DFT results

When trigonal Pb$_{2}$Sb [P$\bar{3}$m1] (no spin) is calculated with r2SCAN+rVV10, the volume per atom is 32 A^3/atom.
When Hf2Co3Al [P63/mmc] is calculated with r2SCAN, the volume per atom is 14 A^3/atom.
When orthorhombic SrMnWO$_{6}$ [Pmmm] is calculated with r2SCAN+U, the volume per atom is 13 A^3/atom.
We ran r2SCAN on rhombohedral Ta$_{6}$ReCo$_{6}$ [R$\bar{3}$m] and found that its volume per atom is 14 A^3/atom.